{"compound": "reaction Ru(C6H6)(chd)* → Ru(cyclo[CH2CHCHCHCHCH])(C6H6)* + H* on Ru(10-15) precovered with 5.9 NH per nm²", "system": "1.69 nm² cell, chd: 1,3-cyclohexadiene", "method": "r2SCAN+rVV10//rev-vdW-DF2", "remark": "the same calculation in rev-vdW-DF2 missed its lab check on clean surfaces' barriers; the barrier may be far too high, as the path may not begin at the reactant's lowest pose; the layer rearranges into a higher form than its reference, and a lower one may exist; the search may have missed a lower arrangement of the layer; DFT didn't follow the whole path", "saddle-point energy with respect to the gaseous reactant [eV]": -1.55}